First-principles data

| Formula | System | Method | Density of states N(E) averaged over approximately E_F ± 0.4 eV [states/eV per atom] | Near-E_F spin polarization [%] | net μ_spin per cell [Bohr magnetons] | Highest spin moment of any atom [Bohr magnetons] |
|---|---|---|---|---|---|---|
| L21 TaCo2Al | Co-site Cu, 1 in 16 | r²SCAN | 0.273 | 35.14 | 15.81 | 1.240 |